Relaxed structures from a DFT study of interstitial O near the interface of amorphous Al2O3 on amorphous InGaZnO4

They can include metastable forms and reference structures, such as a clean host or a free molecule. Learned potentials proposed many of the starting structures, and made any amorphous part.

A periodic cell (Al52Ga20In20O159Zn20, charge +2), relaxed in r2SCAN:
271
Lattice="11 0 0 0 11 0 0 0 25.6374" pbc="T T T"
O 7.603 9.5 0.247
O 0.33 9.924 0.276
Ga 8.332 3.802 0.355
In 2.621 3.953 0.514
Zn 6.992 0.269 0.72
Zn 3.584 0.539 0.705
O 5.741 7.189 0.699
Ga 5.722 5.298 1.119
In 3.609 7.512 1.097
In 9.444 9.109 1.072
O 5.867 3.226 1.194
O 9.01 5.36 1.157
In 10.994 6.16 1.205
O 1.428 7.726 1.166
O 3.871 5.386 1.359
O 9.13 2.712 1.636
O 3.38 9.809 1.614
O 3.116 2.202 1.662
Zn 0.04 2.904 1.658
O 0.444 0.987 1.766
Zn 1.504 9.635 1.88
O 0.966 4.484 2.205
O 5.855 0.3 2.385
O 8.814 10.643 2.461
Ga 5.813 2.133 2.603
O 9.658 7.578 2.567
O 6.412 5.542 2.913
Zn 8.476 5.854 3.006
Ga 10.392 0.317 3.103
O 4.314 7.69 3.115
Ga 2.853 2.032 3.455
Zn 8.871 2.884 3.534
O 0.417 9.744 3.521
In 4.302 9.879 3.509
O 1.042 6.722 3.741
O 7.172 2.124 3.86
O 4.602 2.706 3.915
Zn 4.97 4.711 3.991
Ga 1.338 4.876 4.001
Ga 10.741 8.007 4.007
In 7.388 10.929 4.133
O 2.943 0.369 4.175
O 9.385 4.556 4.279
Zn 2.867 7.129 4.269
In 6.049 7.319 4.315
O 1.644 3.009 4.388
O 10.117 1.48 4.503
O 6.053 9.379 4.478
O 3.2 5.203 4.609
O 7.949 6.884 5.02
Zn 1.631 10.214 5.041
O 2.964 8.836 5.133
Ga 5.694 2.42 5.523
O 8.777 10.065 5.474
O 6.15 4.242 5.588
Zn 0.123 2.95 5.671
O 10.656 8.135 5.815
O 6.543 0.875 5.931
O 0.838 4.903 5.924
In 8.318 4.982 5.981
O 5.066 6.817 6.148
In 2.776 4.06 6.419
In 9.765 0.552 6.49
O 4.116 2.346 6.614
In 8.66 8.25 6.609
O 0.826 10.761 6.725
Zn 0.278 6.526 6.752
In 3.859 8.274 6.945
O 9.694 2.648 7.028
Zn 2.705 0.922 7.108
O 1.478 2.534 7.202
Zn 5.661 5.364 7.342
O 4.112 10.377 7.321
O 9.398 6.289 7.414
O 1.735 7.667 7.6
In 6.314 10.8 7.65
O 7.42 4.43 7.801
O 7.01 8.797 7.787
Ga 0.78 9.274 7.848
O 8.4 0.403 8.12
O 3.996 4.521 8.091
In 8.054 2.529 8.51
O 6.045 1.863 8.633
Ga 4.375 2.677 8.567
O 10.077 9.032 8.576
In 0.199 3.043 8.799
Zn 8.522 5.498 9.04
O 3.288 1.141 9.122
O 4.158 8.296 9.068
O 5.896 6.096 9.221
Ga 3.832 10.196 9.229
O 1.903 9.738 9.327
O 10.903 1.103 9.51
Zn 2.196 7.612 9.572
In 6.283 8.141 9.643
O 9.389 3.792 9.658
O 5.665 10.361 9.795
O 1.636 3.876 10.036
In 9.318 10.908 9.965
Zn 1.594 0.495 10.092
Ga 9.945 7.89 10.089
Ga 4.584 5.25 10.191
O 8.273 7.058 10.205
O 0.438 6.902 10.332
O 4.489 3.386 10.383
Zn 6.074 1.223 10.526
O 8.019 1.479 10.564
O 3.131 6.373 10.723
Ga 2.846 2.973 11.191
O 9.724 9.348 11.259
In 1.163 5.334 11.577
O 2.129 1.376 11.681
In 9.118 2.804 11.728
O 3.368 9.337 11.772
O 5.385 5.868 11.915
Zn 7.473 6.285 11.938
Ga 4.194 7.482 11.906
O 5.877 8.425 11.928
O 5.172 1.19 12.191
O 10.846 3.726 12.267
O 8.097 4.554 12.373
Zn 4.985 10.29 12.368
O 2.807 4.222 12.533
O 10.087 1.058 12.718
Ga 0.905 1.215 13.026
Ga 9.769 8.909 13.052
O 8.274 7.726 13.18
Ga 2.268 9.091 13.267
Zn 4.342 4.916 13.376
O 0.523 8.254 13.362
O 3.257 7.32 13.454
Ga 5.914 2.025 13.606
O 0.585 5.609 13.604
O 7.771 2.196 13.689
Ga 6.671 8.415 13.754
O 5.85 3.838 13.933
O 1.481 10.703 13.87
Al 7.721 4.076 14.04
O 6.232 10.174 14.021
Al 0.02 4.019 14.084
O 0.954 2.519 14.272
O 9.447 9.922 14.53
Al 0.632 6.982 14.614
In 9.27 1.052 14.742
O 9.381 3.835 14.832
O 7.417 5.59 15.007
O 3.091 9.215 15.042
O 5.705 7.608 15.2
O 5.308 1.453 15.283
O 4.111 5.682 15.304
Al 3.64 7.501 15.283
O 10.173 7.215 15.55
Al 1.901 10.391 15.615
Al 6.155 10.928 15.624
O 1.965 6.777 15.703
O 3.033 3.387 15.791
Al 5.799 5.698 15.833
Al 1.357 2.525 16.038
O 0.638 4.277 16.009
Al 2.43 5.046 16.046
Al 8.617 6.469 16.017
Al 9.79 8.952 15.979
O 7.799 0.325 16.177
O 2.117 0.969 16.249
Al 4.565 2.736 16.337
O 8.164 8.231 16.33
O 0.414 9.624 16.345
O 10.472 1.897 16.394
Al 9.749 3.577 16.663
O 5.718 4.08 16.73
O 5.504 9.753 16.757
Al 6.49 8.226 16.92
O 8.888 5.151 17.188
O 8.039 2.811 17.274
O 3.952 7.666 17.268
O 6.601 6.402 17.366
O 2.68 10.132 17.623
O 4.219 1.755 17.743
Al 7.207 4.302 17.678
Al 7.89 1.136 17.752
O 2.494 5.21 17.824
Al 4.165 9.32 17.818
O 1.504 2.579 18.021
Al 2.552 1.008 18.063
Al 0.943 9.568 18.059
Al 2.741 6.87 18.317
O 10.303 3.526 18.486
O 6.476 0.483 18.596
O 1.377 7.94 18.556
O 10.202 9.105 18.614
O 9.319 0.818 18.743
Al 10.874 1.806 18.672
Al 1.168 4.292 18.653
O 6.764 8.528 18.697
O 0.858 0.205 18.812
O 0.135 5.739 18.951
Al 7.231 6.82 19.131
Al 9.446 5.063 19.229
Al 5.023 1.406 19.288
O 7.505 4.862 19.334
O 8.978 6.873 19.339
Al 10.716 7.453 19.286
O 5.601 3.079 19.624
O 4.551 9.389 19.612
Al 9.488 10.323 19.677
O 3.293 0.865 19.814
Al 6.398 9.988 19.784
O 3.499 6.732 19.92
O 1.927 4.22 20.341
O 0.467 1.929 20.445
O 6.002 6.48 20.391
O 7.996 10.224 20.535
Al 1.002 0.205 20.71
O 6.612 2.95 20.692
Al 4.843 7.807 20.729
O 5.56 0.505 20.834
Al 6.241 4.758 20.85
O 2.097 9.763 20.868
Al 3.771 10.523 20.935
O 9.777 4.717 20.966
Al 3.015 5.454 21.034
O 0.148 7.477 21.023
O 10.467 10.389 21.101
O 6.171 8.867 21.442
Al 1.336 2.99 21.494
O 4.462 4.574 21.644
Al 0.083 5.765 21.83
Al 1.709 8.19 21.802
Al 6.689 1.575 21.931
O 3.63 8.2 22.03
O 1.857 6.264 22.118
Al 7.606 9.608 22.147
O 8.344 2.328 22.371
Al 8.91 4.195 22.44
O 7.267 4.938 22.371
O 1.038 0.503 22.529
O 2.747 2.473 22.507
O 0.461 3.972 22.651
O 3.897 10.93 22.752
Al 4.202 3.382 22.941
Al 10.644 10.268 22.889
O 6.96 0.06 23.016
O 9.087 9.09 22.997
O 9.846 5.961 23.121
O 5.656 2.394 23.156
Al 2.509 0.868 23.315
O 0.798 8.874 23.293
O 5.056 6.412 23.662
Al 4.17 7.879 23.66
Al 6.632 5.784 23.782
Al 9.319 7.482 23.79
Al 5.347 10.798 23.781
Al 8.819 1.78 23.985
O 10.069 0.541 24.24
O 7.621 7.198 24.238
O 9.375 3.585 24.285
O 5.372 9.099 24.282
Al 0.165 3.962 24.362
O 4.109 3.485 24.707
O 2.849 8.029 24.783
O 2.199 0.534 24.975
Al 5.747 2.625 25.05
Al 1.077 8.406 25.04
O 7.549 1.954 25.229
O 6.755 4.633 25.159
O 1.052 5.178 25.242
Al 6.588 8.238 25.249
O 5.229 0.8 25.256
O 10.304 7.683 25.258
O 0.652 2.593 25.366
Al 0.506 0.752 25.538

A periodic cell (Al52Ga20In20O159Zn20), relaxed in r2SCAN:
271
Lattice="11 0 0 0 11 0 0 0 25.6374" pbc="T T T"
O 7.566 9.481 0.232
O 0.268 9.914 0.25
Ga 8.302 3.81 0.361
In 2.596 3.94 0.472
Zn 6.941 0.26 0.666
Zn 3.524 0.546 0.683
O 5.697 7.189 0.664
Ga 5.691 5.303 1.086
In 3.564 7.51 1.076
O 1.38 7.724 1.138
In 9.402 9.09 1.066
O 5.841 3.235 1.168
O 8.952 5.382 1.153
In 10.949 6.149 1.196
O 3.835 5.386 1.302
O 3.073 2.207 1.641
O 9.1 2.697 1.624
O 3.338 9.809 1.584
O 0.404 0.97 1.746
Zn 0.008 2.894 1.653
Zn 1.461 9.638 1.85
O 0.928 4.48 2.196
O 5.83 0.287 2.352
O 8.8 10.608 2.47
Ga 5.806 2.121 2.568
O 9.65 7.571 2.56
O 6.38 5.552 2.879
Zn 8.448 5.845 3.014
Ga 10.372 0.304 3.102
O 4.285 7.697 3.085
Ga 2.845 2.03 3.44
Zn 8.857 2.882 3.525
O 0.412 9.739 3.514
In 4.281 9.878 3.474
O 1.047 6.722 3.722
O 7.163 2.09 3.824
O 4.597 2.682 3.887
Zn 4.983 4.69 3.989
Ga 1.332 4.875 3.985
Ga 10.742 7.998 3.995
O 2.914 0.358 4.139
In 7.378 10.918 4.128
O 9.361 4.548 4.288
Zn 2.87 7.121 4.28
In 6.021 7.315 4.293
O 1.632 3.004 4.373
O 6.031 9.378 4.448
O 10.106 1.467 4.5
O 3.2 5.189 4.575
O 7.925 6.88 4.995
Zn 1.621 10.205 5.047
O 2.963 8.836 5.134
Ga 5.707 2.412 5.505
O 6.166 4.22 5.543
O 8.763 10.058 5.484
Zn 0.111 2.955 5.668
O 10.648 8.125 5.796
O 6.574 0.878 5.937
O 0.843 4.905 5.909
In 8.269 4.975 5.984
O 5.054 6.82 6.128
In 2.782 4.04 6.389
In 9.762 0.541 6.5
O 4.13 2.321 6.587
In 8.654 8.232 6.599
O 0.821 10.744 6.734
Zn 0.273 6.525 6.751
In 3.871 8.286 6.943
O 9.705 2.627 7.033
Zn 2.725 0.925 7.113
O 1.48 2.519 7.181
O 4.133 10.39 7.317
Zn 5.638 5.384 7.375
O 9.386 6.295 7.397
O 1.734 7.669 7.613
In 6.338 10.815 7.671
O 7.414 4.422 7.811
O 7.02 8.802 7.795
Ga 0.796 9.28 7.891
O 3.987 4.503 8.036
O 8.419 0.403 8.152
In 8.073 2.545 8.524
O 6.061 1.868 8.642
Ga 4.397 2.705 8.554
O 10.102 9.038 8.629
In 0.231 3.042 8.804
Zn 8.521 5.509 9.041
O 3.313 1.162 9.118
O 4.182 8.312 9.051
Ga 3.858 10.207 9.226
O 5.92 6.103 9.264
O 1.937 9.753 9.342
O 10.927 1.104 9.529
Zn 2.241 7.588 9.58
O 9.428 3.804 9.653
In 6.296 8.137 9.657
O 5.681 10.38 9.817
O 1.687 3.888 10.003
In 9.34 10.919 10.008
Zn 1.627 0.509 10.103
Ga 9.978 7.895 10.143
O 8.307 7.063 10.232
Ga 4.684 5.271 10.327
O 4.534 3.404 10.379
O 0.476 6.91 10.374
Zn 6.093 1.262 10.551
O 8.047 1.505 10.587
O 3.193 6.391 10.755
Ga 2.875 2.994 11.187
O 9.746 9.358 11.313
In 1.199 5.311 11.593
O 2.171 1.386 11.685
In 9.18 2.839 11.728
O 3.391 9.343 11.797
O 5.902 8.461 11.949
O 5.431 5.908 12.008
Zn 7.522 6.271 11.968
Ga 4.225 7.489 11.959
O 5.207 1.206 12.232
O 10.955 3.657 12.252
O 8.112 4.527 12.392
Zn 5.01 10.307 12.36
O 2.835 4.222 12.529
O 10.108 1.042 12.749
Ga 0.928 1.26 13.02
Ga 9.799 8.936 13.12
O 8.309 7.736 13.224
Ga 2.298 9.108 13.296
Zn 4.355 4.876 13.425
O 0.553 8.272 13.404
O 3.261 7.35 13.494
O 0.585 5.605 13.631
Ga 5.925 2.018 13.678
O 7.782 2.169 13.752
Ga 6.692 8.419 13.763
O 1.546 10.745 13.877
O 5.869 3.82 14.013
Al 0.064 3.984 14.042
Al 7.743 4.049 14.05
O 6.239 10.173 14.045
O 1.001 2.506 14.321
Al 0.661 6.979 14.635
O 9.505 9.919 14.626
In 9.303 1.047 14.774
O 9.438 3.803 14.829
O 7.463 5.572 15.032
O 3.141 9.236 15.089
O 5.742 7.602 15.219
O 4.135 5.69 15.332
Al 3.656 7.502 15.309
O 5.303 1.436 15.366
O 10.232 7.226 15.616
Al 1.966 10.444 15.608
Al 6.162 10.91 15.647
O 1.987 6.772 15.732
O 3.082 3.398 15.83
Al 5.831 5.697 15.834
Al 8.666 6.475 16.018
Al 1.419 2.515 16.064
O 0.675 4.26 16.079
Al 2.46 5.046 16.078
Al 9.856 8.96 16.108
O 7.797 0.302 16.19
O 2.264 0.993 16.297
O 8.201 8.222 16.342
O 0.514 9.65 16.342
O 10.55 1.872 16.448
Al 4.606 2.757 16.408
Al 9.827 3.571 16.648
O 5.752 4.101 16.775
O 5.538 9.731 16.795
Al 6.544 8.218 16.934
O 8.074 2.789 17.224
O 8.921 5.136 17.181
O 3.955 7.643 17.286
O 6.632 6.403 17.381
Al 7.288 4.302 17.622
Al 7.874 1.132 17.744
O 2.748 10.171 17.703
Al 4.185 9.286 17.825
O 4.311 1.934 17.933
O 2.529 5.194 17.855
Al 1.025 9.566 18.045
Al 2.658 1.055 18.131
O 1.544 2.563 18.054
Al 2.742 6.855 18.341
O 10.314 3.496 18.486
O 10.172 9.051 18.457
O 6.476 0.509 18.642
O 9.346 0.747 18.617
Al 10.884 1.771 18.595
Al 1.152 4.291 18.628
O 1.387 7.94 18.559
O 6.823 8.529 18.719
O 0.843 0.167 18.816
O 0.114 5.734 18.849
Al 7.215 6.78 19.145
Al 9.459 5.032 19.213
Al 10.705 7.416 19.249
O 7.484 4.726 19.329
O 8.951 6.826 19.339
Al 5.121 1.507 19.489
O 4.545 9.294 19.607
Al 9.564 10.301 19.567
Al 6.318 9.96 19.761
O 3.317 0.883 19.884
O 3.448 6.718 19.96
O 5.943 6.369 20.321
O 0.429 1.893 20.42
O 1.842 4.243 20.354
O 6.012 2.771 20.461
O 7.994 10.255 20.507
Al 0.983 0.181 20.689
Al 4.845 7.736 20.732
Al 6.165 4.598 20.787
O 2.082 9.747 20.848
O 5.523 0.281 20.864
O 9.788 4.716 20.943
Al 3.76 10.466 20.948
O 8.233 0.681 21.023
O 0.131 7.456 20.976
O 10.486 10.258 21.021
Al 2.947 5.449 21.073
O 6.271 8.753 21.385
Al 1.256 2.983 21.474
O 4.383 4.541 21.621
Al 6.73 1.575 21.792
Al 0.07 5.783 21.808
Al 1.665 8.171 21.767
O 3.643 8.252 22.002
O 1.836 6.278 22.175
Al 7.542 9.621 22.22
O 7.189 4.913 22.295
O 8.281 2.493 22.396
Al 8.883 4.27 22.422
O 0.962 0.474 22.503
O 2.67 2.447 22.486
O 0.415 3.966 22.658
Al 10.592 10.249 22.838
O 3.826 10.926 22.766
Al 4.17 3.305 22.88
O 9.056 9.095 22.975
O 6.903 0.032 23.089
O 5.636 2.335 23.101
O 9.775 5.962 23.073
Al 2.43 0.85 23.294
O 0.75 8.861 23.266
O 5.006 6.432 23.604
Al 4.124 7.897 23.642
Al 6.566 5.774 23.714
Al 9.27 7.479 23.765
Al 5.284 10.838 23.777
Al 8.771 1.823 23.956
O 10.014 0.563 24.205
O 7.562 7.199 24.178
O 9.353 3.612 24.326
O 5.321 9.116 24.268
Al 0.133 3.95 24.365
O 4.08 3.46 24.651
O 2.802 8.037 24.762
O 2.132 0.515 24.956
Al 5.727 2.631 25.003
Al 1.026 8.399 25.012
O 6.711 4.634 25.108
O 7.508 1.958 25.211
O 1.014 5.176 25.234
O 10.254 7.669 25.23
Al 6.539 8.234 25.215
O 5.174 0.82 25.261
O 0.636 2.586 25.361
Al 0.441 0.744 25.515

A periodic cell (Al52Ga20In20O159Zn20, charge +2), relaxed in r2SCAN:
271
Lattice="11 0 0 0 11 0 0 0 25.6374" pbc="T T T"
O 7.587 9.484 0.246
Ga 8.285 3.747 0.341
O 0.288 9.915 0.26
In 2.582 3.946 0.533
Zn 6.953 0.25 0.712
Zn 3.572 0.53 0.717
O 5.703 7.175 0.669
Ga 5.702 5.293 1.108
O 8.98 5.316 1.109
In 3.581 7.505 1.117
In 9.422 9.091 1.092
O 5.896 3.222 1.197
In 10.964 6.137 1.196
O 1.398 7.717 1.16
O 3.85 5.377 1.361
O 9.087 2.668 1.636
O 3.365 9.797 1.617
O 3.112 2.197 1.662
Zn 10.995 2.88 1.665
O 0.418 0.963 1.77
Zn 1.486 9.641 1.861
O 0.938 4.46 2.196
O 5.836 0.29 2.365
O 8.816 10.592 2.518
Ga 5.818 2.114 2.601
O 9.66 7.527 2.554
O 6.41 5.549 2.894
Zn 8.458 5.805 2.965
Ga 10.395 0.294 3.138
O 4.331 7.691 3.12
Ga 2.87 2.018 3.458
Zn 8.875 2.843 3.549
O 0.422 9.713 3.514
In 4.313 9.876 3.505
O 1.083 6.702 3.72
O 7.165 2.088 3.872
O 4.617 2.693 3.914
Zn 4.989 4.703 3.991
Ga 1.345 4.859 3.99
Ga 10.76 7.961 3.985
O 2.948 0.356 4.183
O 9.365 4.542 4.249
In 7.429 10.924 4.207
Zn 2.899 7.116 4.302
In 6.074 7.332 4.319
O 1.645 2.992 4.367
O 10.105 1.447 4.54
O 6.066 9.397 4.485
O 3.212 5.182 4.598
O 7.963 6.904 5.035
Zn 1.633 10.177 5.031
O 2.998 8.832 5.151
Ga 5.741 2.41 5.521
O 6.175 4.237 5.568
O 8.8 10.076 5.58
Zn 0.137 2.889 5.657
O 10.693 8.104 5.784
O 0.839 4.872 5.909
O 6.644 0.911 6.013
In 8.32 4.994 5.96
O 5.077 6.807 6.135
In 2.79 4.043 6.398
In 9.802 0.511 6.647
O 4.147 2.333 6.59
Zn 0.313 6.509 6.739
In 8.714 8.241 6.656
O 0.877 10.739 6.731
In 3.92 8.285 6.958
Zn 2.753 0.896 7.081
O 9.727 2.617 7.06
O 1.51 2.506 7.175
Zn 5.671 5.359 7.336
O 4.182 10.38 7.349
O 9.427 6.258 7.391
O 1.797 7.632 7.591
In 6.386 10.819 7.731
O 7.437 4.425 7.787
O 7.013 8.798 7.796
Ga 0.831 9.235 7.832
O 4.006 4.512 8.07
O 8.45 0.393 8.318
In 8.072 2.542 8.515
Ga 4.386 2.683 8.534
O 10.125 8.923 8.467
O 6.057 1.876 8.64
In 0.242 3.057 8.767
Zn 8.519 5.524 9.011
O 3.31 1.153 9.11
O 4.199 8.3 9.089
O 5.919 6.089 9.222
Ga 3.864 10.197 9.249
O 1.936 9.725 9.32
O 10.927 1.103 9.45
O 9.446 3.849 9.628
Zn 2.214 7.595 9.57
In 6.308 8.139 9.644
O 5.661 10.403 9.9
Zn 1.615 0.502 10.033
O 1.689 3.884 9.996
Ga 9.966 7.911 10.027
Ga 4.619 5.254 10.209
O 8.289 7.079 10.186
In 9.348 0.133 10.31
O 4.531 3.379 10.374
O 0.447 6.908 10.355
Zn 6.019 1.369 10.561
O 7.962 1.68 10.631
O 3.147 6.367 10.737
Ga 2.872 2.967 11.162
O 9.722 9.333 11.239
O 2.165 1.358 11.648
In 1.209 5.316 11.562
In 9.154 3.029 11.661
O 3.402 9.345 11.769
O 5.384 5.883 11.928
Zn 7.449 6.334 11.908
Ga 4.205 7.482 11.921
O 5.905 8.418 11.954
O 5.194 1.223 12.268
O 10.989 3.622 12.257
Zn 5.058 10.307 12.268
O 8.097 4.639 12.397
O 10.087 1.001 12.477
O 2.822 4.166 12.541
Ga 0.894 1.249 12.935
Ga 9.799 8.835 13.017
O 8.28 7.711 13.211
O 0.568 8.243 13.328
Ga 2.299 9.124 13.257
Zn 4.362 4.869 13.354
O 3.268 7.374 13.481
O 0.67 5.571 13.619
Ga 5.938 2.054 13.683
O 7.806 2.248 13.694
Ga 6.673 8.414 13.768
O 1.468 10.733 13.839
O 5.872 3.859 14.026
Al 0.069 3.981 14.035
Al 7.751 4.117 14.047
O 6.243 10.168 14.038
O 0.796 2.369 14.372
In 9.298 1.015 14.529
O 9.504 9.911 14.464
Al 0.675 6.977 14.579
O 9.445 3.967 14.782
O 7.428 5.595 15.062
O 3.059 9.239 15.095
O 5.711 7.614 15.246
O 4.093 5.689 15.294
Al 3.622 7.517 15.304
O 5.339 1.448 15.377
O 10.202 7.269 15.486
Al 1.853 10.428 15.575
Al 6.208 10.92 15.63
O 1.956 6.769 15.73
O 3.079 3.368 15.816
Al 5.777 5.673 15.811
O 0.661 4.196 16.044
Al 8.676 6.504 15.981
Al 9.805 8.989 15.952
O 7.867 0.325 16.073
Al 1.472 2.52 16.05
Al 2.467 5.049 16.05
O 2.166 0.95 16.317
O 10.134 1.795 16.416
Al 4.612 2.732 16.43
O 8.186 8.246 16.352
O 0.405 9.688 16.381
Al 9.799 3.672 16.588
O 5.672 4.111 16.809
O 5.539 9.763 16.817
Al 6.512 8.173 16.95
O 8.065 3.02 17.031
O 8.992 5.262 17.207
Al 8.48 1.374 17.341
O 3.936 7.656 17.281
O 6.623 6.339 17.376
Al 7.249 4.449 17.583
O 2.497 5.199 17.826
O 2.716 10.153 17.769
O 4.269 1.847 17.939
Al 4.171 9.286 17.867
O 1.498 2.563 18.038
Al 0.942 9.59 18.105
Al 2.568 0.992 18.162
Al 2.698 6.868 18.325
O 6.835 10.849 18.443
O 6.724 1.169 18.458
O 10.305 3.518 18.464
O 1.338 7.939 18.544
Al 1.153 4.312 18.65
O 10.187 9.13 18.647
O 6.671 8.393 18.741
O 9.348 0.888 18.806
Al 10.912 1.841 18.807
O 0.867 0.231 18.868
O 0.13 5.747 18.962
Al 9.451 5.054 19.225
Al 7.192 6.723 19.183
O 7.463 4.742 19.327
Al 10.669 7.457 19.309
O 8.929 6.836 19.383
Al 4.959 1.643 19.58
O 4.507 9.293 19.671
Al 9.44 10.343 19.69
O 3.427 6.712 19.942
Al 6.335 9.751 19.93
O 3.265 0.92 19.962
O 1.905 4.198 20.336
O 5.924 6.365 20.386
O 0.448 1.934 20.528
O 5.92 2.842 20.515
O 7.97 10.094 20.542
O 5.627 0.364 20.691
Al 0.96 0.197 20.77
Al 6.129 4.635 20.845
Al 4.781 7.697 20.784
O 2.022 9.732 20.853
Al 3.698 10.434 20.942
O 9.761 4.685 20.956
O 0.077 7.491 21.038
Al 2.924 5.457 21.068
O 10.395 10.44 21.134
Al 1.325 3.014 21.534
O 6.165 8.742 21.502
O 4.353 4.587 21.677
Al 6.605 1.648 21.837
Al 0.025 5.782 21.829
Al 1.633 8.164 21.811
O 3.579 8.227 22.039
O 1.795 6.27 22.147
Al 7.585 9.582 22.196
O 8.262 2.333 22.272
O 7.181 4.854 22.33
Al 8.864 4.2 22.416
O 2.707 2.463 22.548
O 1.032 0.449 22.568
O 0.448 3.998 22.664
O 3.903 10.943 22.717
Al 10.602 10.252 22.916
O 6.923 0.083 22.96
Al 4.15 3.388 22.969
O 9.057 9.079 23.039
O 5.608 2.393 23.142
O 9.759 5.939 23.102
Al 2.501 0.85 23.332
O 0.755 8.853 23.304
O 5.025 6.432 23.598
Al 6.582 5.764 23.742
Al 4.14 7.896 23.667
Al 9.28 7.458 23.805
Al 5.338 10.818 23.772
Al 8.748 1.758 23.902
O 10.015 0.541 24.209
O 9.328 3.547 24.223
O 7.574 7.176 24.216
O 5.36 9.115 24.27
Al 0.117 3.94 24.362
O 4.082 3.485 24.73
O 2.829 8.038 24.794
O 2.179 0.524 24.99
Al 5.728 2.638 25.045
Al 1.048 8.39 25.045
O 6.703 4.608 25.116
O 5.203 0.807 25.245
O 7.518 1.943 25.189
O 1.011 5.156 25.238
Al 6.563 8.228 25.239
O 10.271 7.658 25.264
O 0.601 2.574 25.366
Al 0.47 0.742 25.534
